Calculated properties

C6H16Al2Cl4N2 (space group No. 2), under uniaxial strain of -0.5% in the [010] direction | HSE06+D3 | maximum distance from Cl to its first-shell neighbors: 2.114 angstrom
OsHBr2Cl4 (space group No. 12), (100) in-plane biaxial strain of -2% | HSE06+D3 | maximum distance from Cl to its first-shell neighbors: 2.270 angstrom | lattice strain Δd/d0 of the (100) planes: 0.935 %
C12H11Cl3CoN6 (space group No. 2), at 2 GPa | r2SCAN+D3(BJ) (remark: doubtful: two programs disagree under rVV10) | maximum distance from Cl to its first-shell neighbors: 2.481 angstrom
C10H6Cl2N2O4 (space group No. 2), (001) in-plane biaxial strain of +1% | r2SCAN+D3(BJ) | maximum distance from Cl to its first-shell neighbors: 1.723 angstrom
C6Cl2N2S4 (space group P21/c), +2.4% biaxial strain in the (001) plane | HSE06+D3 | maximum distance from Cl to its first-shell neighbors: 1.703 angstrom
C4H20B4Cl2N2O6 (space group No. 2) | HSE06+D3 | maximum distance from Cl to its first-shell neighbors: 2.162 angstrom
C16H11ClO (space group No. 1), (001) in-plane biaxial strain of +0.5% | r2SCAN+D3(BJ) | maximum distance from Cl to its first-shell neighbors: 1.735 angstrom | lattice strain Δd/d0 of the (001) planes: -0.445 %
C3H9ClSi (space group No. 11), at 1.5 GPa | HSE06+D3 | maximum distance from Cl to its first-shell neighbors: 2.097 angstrom | volume change: -12.47 %
C18H4Cl4N4S4 (space group No. 2), at 2 GPa | HSE06+D3 | maximum distance from Cl to its first-shell neighbors: 1.703 angstrom | volume change: -11.63 %
PtSCl2 (space group No. 2), (100) in-plane biaxial strain of +2.4% | r2SCAN+rVV10 | maximum distance from Cl to its first-shell neighbors: 2.391 angstrom | lattice strain Δd/d0 of the (100) planes: -2.666 %
C6H10Cl4N4Pt (space group No. 2), at 0.5 GPa | HSE06+D3 | maximum distance from Cl to its first-shell neighbors: 2.300 angstrom | volume change: -3.691 %
C18H12ClN3O3 (space group No. 2), at 2 GPa | rVV10 | maximum distance from Cl to its first-shell neighbors: 1.760 angstrom | volume change: -9.411 %